Simulation summary

Task: estimate the r2SCAN+rVV10 result for the etch step (*O)2SiF2 + MeOH(g) → (*O)SiF2(OCH3) + *OH (MeOH breaking the Si-O back bond) on α-quartz SiO2(0001) with a silanol number of 9.7 OH/nm² (all geminal) (lateral cell size: 1.44 nm²) (remark: charges from the smooth valence density).
Answer: Bader charge on the reacting Si in the TS 3.27 e and Bader charge on the reacting H in the TS 0.66 e

Task: estimate the r2SCAN+rVV10 result for the reaction C2H7ClNSi* + H* → C2H8ClNSi at a full inhibitor layer of dichlorodimethylsilane (bound by SiMe2Cl2 + H* → SiC2H6Cl* + HCl; 2.6 per nm²) on a-Si3N4 slab terminated by NH2 (4.3 nm⁻²) and NH (4.3 nm⁻²) (1.16 nm² periodic slab model) (remark: one patch of a glass that a learned potential made; the slab has a lower form).
Answer: Bader charge on the reacting Si atom in the transition state 3.20 e and Bader charge on the reacting H atom in the transition state 0.48 e